- monoclinic Sr3Cu4Al2 [C2/m], (1 1 0) slab, thickness t = 16.0 Å: HSE density of states within about 0.2 eV of the Fermi energy 0.512 states/eV per atom
- hexagonal Au3Cu [P6_3/mmc], (10-10) slab, thickness t = 9.7 Å: HSE (remark: doubtful) density of states within about 0.2 eV of the Fermi energy 0.231 states/eV per atom
- Fe2PtAu, (110) surface slab, roughly 8 Å in thickness, outermost Au sites occupied by Ag: r²SCAN density of states within about 0.2 eV of the Fermi energy 0.593 states/eV per atom, spin polarization near the Fermi level -59.85 %, maximum local spin moment 3.243 Bohr magnetons
- hexagonal PrAgPb [P6_3mc], (10-10) slab, thickness t = 8.4 Å: GGA-PBEsol (remark: not the ground state) density of states within about 0.2 eV of the Fermi energy 3.005 states/eV per atom, spin polarization near the Fermi level 72.58 %, maximum local spin moment 2.255 Bohr magnetons